First-principles data

| formula | space group | case | method | remark | result |
|---|---|---|---|---|---|
| VS | P6̄m2, #187 | keeping the NbS lattice | DFT-LDA | - | electronic density of states near the Fermi level (within about 0.2 eV) 0.937 states/eV per atom; ⟨vF⟩ 2.965 10⁵ m/s |
| PtW | Pmma, #51 | - | r2SCAN meta-GGA | - | intrinsic resistivity at 300 K 16 μΩ cm |
| Mg₄Sb₂O | I4/mmm, #139 | - | TPSS | - | volume 20 Å^3/atom |
| Ti₃ZrHf₂N₆ | C2/m, #12 | at 3 GPa | DFT (PBEsol) | without LO-TO splitting | maximum zone-center phonon frequency (no LO-TO splitting) 570 1/cm |
| ScLa₄ | I4/m, #87 | - | PET-MAD-S 1.6 (machine-learned potential) | doubtful: it relaxed to a cell whose proportions differ from the given one's by over 8%; without LO-TO splitting | maximum zone-center phonon frequency (no LO-TO splitting) 154 1/cm |
| V₂Ti | Fd3̄m, #227 | - | r2SCAN+rVV10 | - | electronic density of states near the Fermi level (within about 0.2 eV) 2.679 states/eV per atom |
| Zr₂N₂O | I4/mmm, #139 | - | rSCAN | doubtful | directionally averaged hole effective mass (harmonic mean) 0.754 mₑ |
| AlAu₂Ce | Fm3̄m, #225 | - | TASK | - | electronic density of states near the Fermi level (within about 0.2 eV) 0.837 states/eV per atom; spin polarisation near the Fermi level 49.86 %; maximum spin magnetic moment on a single atom 0.707 μB |